Calculations on Heusler TiCo$_2$Ga ((001) biaxial strain, ε = +3%) with DFT-PBEsol (remark: without LO-TO splitting) yield a maximum zone-center phonon frequency (no LO-TO splitting) of 288 cm-1.
Calculations on LaAgOSe (space group #129) with DFT-HSE06 yield a calculated E$_g$ of 2.19 eV.
With DFT-HSE06, we obtain for Cd3ZnSe4 (space group R3m) (remark: without LO-TO splitting) a maximum zone-center phonon frequency (no LO-TO splitting) of 222 cm-1.
With DFT-r2SCAN, we obtain for Cu$_2$InN (space group #166) a near-Fermi-level density of states (DOS, window half-width ≈ 0.2 eV) of 0.495 states/eV per atom, a mean Fermi speed of 5.772 10⁵ m/s, an intraband plasma frequency ω$_p$ (isotropic average) of 6.676 eV, a Drude ħω_p (ab-plane component) of 7.505 eV, a product of resistivity and electron mean free path, averaged over directions of 8.796 10⁻¹⁶ Ω m² and a ρ$_{0λ}$ within the basal plane of 7.062 10⁻¹⁶ Ω m².
Calculations on ZrMgSi (space group P-6m2) with HISS yield an incompressibility of 104 GPa.
Calculations on GaPOSeS$_2$ (space group #1) with DFT-PBEsol yield an average electron effective mass of 0.85 m0.
Calculations on ScTaO$_4$ (space group #109) with DFT-r2SCAN (remark: without LO-TO splitting) yield a maximum zone-center phonon frequency (no LO-TO splitting) of 846 cm-1.
Calculations on Y$_4$Ge$_2$N (space group #139) with DFT-r2SCAN yield a cell volume per atom of 22.8 Å3/atom.
Calculations on Ta$_6$NiPt (space group #200) with HISS (remark: doubtful: the average over energy may be far from the value at the Fermi level itself, and can even change the other way) yield a near-Fermi-level density of states (DOS, window half-width ≈ 0.4 eV) of 0.704 states/eV per atom.
Calculations on Sn$_2$SeTe (space group #25) with B3LYP (remark: doubtful: it relaxed to a cell whose proportions differ from the given one's by over 8%) yield a cell volume per atom of 34.3 Å3/atom.
Calculations on Ni2InAuSn2 (space group P-4m2) with DFT-r2SCAN (remark: without LO-TO splitting) yield a maximum zone-center phonon frequency (no LO-TO splitting) of 209 cm-1.
Calculations on SrMn2H6 (space group P6/mmm) with DFT-PBEsol yield a cell volume per atom of 9.5 Å3/atom.
With DFT-HSE06, we obtain for YbCo$_2$ (space group #227) a calculated E$_g$ of 0.00 eV.
Calculations on KNa$_2$RbAg$_2$Bi$_2$ (space group #6) with DFT-HSE06 yield a calculated E$_g$ of 0.90 eV.
With PET-OMAD-S (machine-learned potential), we obtain for Ca$_2$SeTe (space group #187) a cell volume per atom of 34.9 Å3/atom.
With DFT-HSE06, we obtain for Y$_3$BiO$_2$S$_4$ (space group #8) a calculated E$_g$ of 2.56 eV.